Calculated properties

cyclo[CCCCHCH] on Ru(10-15) at a preadsorbed O coverage of 8.9 nm⁻² (A = 1.35 nm²) was studied in rev-vdW-DF2 (remark: the layer rearranges into a higher form than its reference, and a lower one may exist; the search may have missed a lower arrangement of the layer), where its d_min(C–Ru), adsorbate C to surface Ru equals 1.96 Å, its longest C-C bond length in the adsorbate equals 1.48 Å and its d_C–H of the adsorbed species equals 1.09 Å.